DFT results

At the RPBE//rev-vdW-DF2 level, the decomposition of adsorbed Ru(CH2C(CH)CH2)(CO)3 into adsorbed Ru(CO)3 and adsorbed CH2C(CH)CH2 on the Al-terminated (100) surface of RuAl (remark: this method puts whole depositions too far uphill) shows a reaction energy for separately adsorbed reactants and products of -0.97 eV.

According to rev-vdW-DF2//r²SCAN+rVV10, the reaction [C2H6N]* + MoO2Cl2 → Cl* + [C2H6N]MoO2Cl at a full inhibitor layer of (dimethylamino)trimethylsilane (bound by SiMe3(NMe2) → SiC3H9* + C2H6N*; 0.8 per nm²) on clean a-HfO2 surface (1.19 nm² cell) (remark: not checked against measurements; in the adsorbed product the ligand only bridges to the surface; one patch of a glass that a learned potential made) has a reaction energy with the products still adsorbed, referenced to the separated reactants of -0.44 eV.

At the rev-vdW-DF2//r²SCAN+rVV10 level, the reaction O-H* + MoO2Br2 → O-MoO2Br* + HBr at a full inhibitor layer of aniline (bound by aniline + OH* → C6H6N* + H2O; 4.5 per nm²), less one molecule per cell, on amorphous Al2O3 surface bearing 7.2 OH groups per nm² (1.11 nm² cell) (remark: not checked against measurements; one patch of a glass that a learned potential made; the slab has a lower form) shows a ΔEr for non-interacting reactants going to non-interacting products of 0.72 eV.

According to optB88-vdW//rev-vdW-DF2, the reaction SiHCl2* → SiHCl* + Cl* on Si-terminated ZrSi2(021) (axes c < a < b) (remark: not checked against measurements) has a reaction energy for separately adsorbed reactants and products of -0.54 eV.

At the optB88-vdW//rev-vdW-DF2 level, the reaction Al(CH3CH(CH2)CH3)2(Cp)* → Al(CH3CH(CH2)CH3)2* + (Cp)* on Al-terminated Al3Ta(110) (remark: this method puts whole depositions too far uphill) shows a reaction energy for separately adsorbed reactants and products of -0.63 eV.

At the r²SCAN+rVV10//rev-vdW-DF2 level, the elementary step Al(C2H5)2* + ScBr3* → Al(C2H5)2Br* + ScBr2* on Al/Sc-terminated Al3Sc(111) (remark: this method puts whole depositions too far uphill) shows a reaction energy for separately adsorbed reactants and products of 0.88 eV.

At the r²SCAN+rVV10//rev-vdW-DF2 level, the reaction Rh(Cp)* + H* → Rh* + CpH* on Al/Rh-terminated RhAl(110) (remark: this method puts whole depositions too far uphill) shows a reaction energy for separately adsorbed reactants and products of 0.84 eV.

At the rev-vdW-DF2//r²SCAN+rVV10 level, the reaction [C6H4N3]* + HfCp(NMe2)3 → NMe2* + [C6H4N3]Hf(C5H5)(NMe2)2 (HfCp(NMe2)3 = (cyclopentadienyl)tris(dimethylamido)hafnium) at a full inhibitor layer of benzotriazole (bound by benzotriazole + OH* → C6H4N3* + H2O; 2.1 per nm²) on amorphous SiO2 with 4.1 OH per nm² (1.45 nm² cell) (remark: not checked against measurements; one patch of a glass that a learned potential made; the separated products may be too high; the slab has a lower form) shows a ΔEr for non-interacting reactants going to non-interacting products of -0.44 eV.

At the rev-vdW-DF2 level, CH3CC* → CH2CC* + H* on Ni(111) (remark: not checked against measurements) shows a reaction energy for separately adsorbed reactants and products of 0.19 eV.

At the r²SCAN+rVV10//rev-vdW-DF2 level, the elementary step HCpEt* → CpEt* + H* on the (211) surface of rhodium (EtCpH: 1-ethylcyclopentadiene) (remark: not checked against measurements; the slab's lower magnetic state isn't used) shows a reaction energy for separately adsorbed reactants and products of -0.38 eV.

According to optB88-vdW//rev-vdW-DF2, splitting of chemisorbed SiHCl3 into adsorbed SiCl3 and a hydrogen adatom on Si-terminated WSi2(112) with the tetragonal structure (remark: not checked against measurements) has a reaction energy for separately adsorbed reactants and products of -1.28 eV.

At the r²SCAN+rVV10//rev-vdW-DF2 level, the reaction Ru(C6H6)(chd)* → Ru(cyclo[CCHCHCHCHCH])(chd)* + H* on Ru(10-11) (chd: 1,3-cyclohexadiene) (remark: this method puts whole depositions too far uphill) shows a reaction energy for separately adsorbed reactants and products of -3.43 eV.

According to r²SCAN+rVV10//rev-vdW-DF2, the reaction Ti(CH3)* → Ti* + CH3* on Al-terminated γ-TiAl(110) (remark: this method puts whole depositions too far uphill; the energy of spin polarization is rev-vdW-DF2's; the slab's lower magnetic state isn't used) has a reaction energy for separately adsorbed reactants and products of 0.86 eV.

At the r²SCAN+rVV10//rev-vdW-DF2 level, CH3CHCH2* → CH2CHCH2* + H* on Co(0001) (remark: not checked against measurements) shows a reaction energy for separately adsorbed reactants and products of -0.56 eV.

According to optB88-vdW//r²SCAN+rVV10, the reaction [C5H7O2]* + Ru(tmm)(CO)3 → [C5H7O2]Ru(tmm)(CO)2* + CO (Ru(tmm)(CO)3 = tricarbonyl(trimethylenemethane)ruthenium) at a full inhibitor layer of acetylacetone (enol) (bound by Hacac → C5H7O2* + ½ H2; 3.3 per nm²), less one molecule per cell, on Mo (110), bare (1.54 nm² cell) (remark: not checked against measurements) has a reaction energy with the products still adsorbed, referenced to the separated reactants of -0.17 eV and a ΔEr for non-interacting reactants going to non-interacting products of 0.00 eV.

According to rev-vdW-DF2, the elementary step CH3NH2* → CH3* + NH2* over the Si termination of C49-TiSi2(021) indexed with a < c < b (remark: not checked against measurements) has a reaction energy for separately adsorbed reactants and products of -1.67 eV.

At the r²SCAN+rVV10//rev-vdW-DF2 level, CH2C(ads) → CH2(ads) + C(ads) on θ-CuAl2(001) with Al termination (remark: not checked against measurements) shows a reaction energy for separately adsorbed reactants and products of -0.14 eV.

At the rev-vdW-DF2 level, the reaction Co(cyclo[C(CHCH3)CHCHCHCH])(EtCp)* → Co(EtCp)* + cyclo[C(CHCH3)CHCHCHCH]* on Al/Co-terminated CoAl(110) (remark: this method puts whole depositions too far uphill) shows a reaction energy for separately adsorbed reactants and products of -1.03 eV.

According to RPBE//rev-vdW-DF2, bond cleavage in CH3NH* yielding CH3* and NH* on the Sc/Si-terminated (010) facet of ScSi (axes chosen so that c < a < b) (remark: not checked against measurements; the program warned about an electronic state) has a reaction energy for separately adsorbed reactants and products of 0.17 eV.

At the r²SCAN+rVV10 level, the reaction 2 N (adatoms) → N2(g) (desorption of a group V dimer) at two adatoms in neighbouring hollows (bare N and bare N) on clean GaN(0001) with N adatoms (not counting the cost of moving one adatom there from the 2×2 pattern, 1.05 nm² cell) (remark: not checked against measurements) shows a reaction energy to the separated products of 0.15 eV.

According to rev-vdW-DF2, Mo(OH)Cl4* + H* → MoCl4* + H2O* on the Si-terminated (10-11) surface of hexagonal MoSi2 (remark: this method puts whole depositions too far uphill; the surface itself rearranges) has a reaction energy for separately adsorbed reactants and products of 1.08 eV.

According to rev-vdW-DF2//r²SCAN+rVV10, the reaction Ru(EtCp)2 → C14H17Ru* + H* (by C-H scission, on the surface's metal atoms; Ru(EtCp)2 = bis(ethylcyclopentadienyl)ruthenium) on TiN(100) (clean surface) (1.16 nm² cell) (remark: not checked against measurements) has a reaction energy before product desorption, relative to the separated reactants, with the surface annealed of -0.20 eV.

According to HSE06-D3(BJ)//r²SCAN+rVV10, the reaction H* + H* → H2(g) (recombinative desorption) at two neighbouring top atoms (Sc-H and Ga-H) on H-covered GaN(0001) surface (H on three top atoms in four, 1.05 nm² cell) (remark: not checked against measurements) has a reaction energy to the separated products of 1.23 eV, a ΔE(ads. products), pre-desorption reaction energy of 0.93 eV and a desorption energy of the gaseous product of 0.30 eV.

According to r²SCAN+rVV10//rev-vdW-DF2, the surface dissociation step CH3CHCHCCH* + * → CH3CCHCCH* + H* on Al/Ir-terminated IrAl(110) (remark: not checked against measurements) has a reaction energy for separately adsorbed reactants and products of -0.19 eV.

According to RPBE//rev-vdW-DF2, the reaction Ir(EtCp)(cod)* → Ir(cyclo[CCH2CH2CHCHCH2CH2CH])(EtCp)* + H* on Ir(211) (cod: 1,5-cyclooctadiene) (remark: this method puts whole depositions too far uphill) has a reaction energy for separately adsorbed reactants and products of -1.80 eV.

At the optB88-vdW//rev-vdW-DF2 level, the reaction N(CH3)2* + CH3OH* → HN(CH3)2* + CH3O* on W(110) (remark: not checked against measurements) shows a reaction energy for separately adsorbed reactants and products of -0.78 eV.

At the HSE06-D3(BJ)//r²SCAN+rVV10 level, the etch step (*O)2(*SiH)SiH + H2O2(g) → (*O)(*SiH)SiH(OH) + *OOH (H2O2 breaking the Si-O back bond; O inserted in two of its back bonds) on hydrogen-passivated Si(100)-2×1 surface with one hydrogen atom on each dimer atom (1.18 nm² cell) (remark: not checked against measurements) shows a ΔE_rxn from isolated reactants to product of -0.17 eV.

According to r²SCAN+rVV10, the reaction Al-N + H2 → Al-H + H-N of one molecule with one Al-N bond in AlN (amorphous) (lowest found in a search over such bonds) (remark: this method missed its lab check on reaction energies; a learned potential made the glass; the search is unsure in glasses with a metal; the attacked bond doesn't fully break) has an E(product) − E(empty glass) − E(free molecule) of -0.97 eV.

At the optB88-vdW//r²SCAN+rVV10 level, the reaction O-H* + Hf(NMe2)4 → O-Hf(NMe2)3* + HNMe2 (Hf(NMe2)4 = tetrakis(dimethylamido)hafnium) at a full inhibitor layer of bis(dimethylamino)dimethylsilane (bound by SiMe2(NMe2)2 + H* → SiC4H12N* + C2H7N; 2.0 per nm²), less one molecule per cell, on β-Si3N4(0001) with surface group densities of 6.0 nm⁻² (OH) and 6.0 nm⁻² (NH) (1.50 nm² cell) (remark: not checked against measurements; the separated products may be too high; the slab has a lower form) shows a ΔEr for non-interacting reactants going to non-interacting products of -1.85 eV.

According to rev-vdW-DF2//r²SCAN+rVV10, the reaction 2 As (top layer) → As2(g) + a dimer vacancy (desorption of a group V dimer) at the two atoms of one dimer (bare As and bare As) on clean Si(001)-2x1 (2.36 nm² cell) (remark: not checked against measurements; its electronic state is in doubt) has a reaction energy to the separated products of 4.93 eV.

According to r²SCAN+rVV10, the reaction Si-O + H2O → Si-OH + H-O of one molecule with one Si-O bond in amorphous fluorinated silicon oxide (SiOF) with 7 at.% fluorine (simulation cell Si36F8O68) (at one 1.63 Å bond picked for a low transition state and for a low product, with the attacked Si bonded to 4 O, and the leaving O to 2 Si at an angle of 123° to the bond) (remark: this method missed its lab check on reaction energies; the glass is a bond-switching model) has an E(product) − E(empty glass) − E(free molecule) of -0.46 eV.

According to ωB97M-V//r²SCAN+rVV10, the reaction Mg(C5H5)2(g) + H* → MgC5H5* + C5H6(g) (exchange with a surface group; the molecule's C atom bonds to the surface group's H atom, and the rest of the molecule stays on the surface) at a surface Ga atom on H-covered Al0.25Ga0.75N(0001) surface (H on three top atoms in four, 1.04 nm² cell) (remark: not checked against measurements; one random arrangement of the alloy; other bonds change too) has an energy change on going from the separated reactants to the separated products of 0.60 eV, an energy of the adsorbed products relative to the separated reactants, before desorption of -0.29 eV and a desorption energy of the gaseous product of 0.89 eV.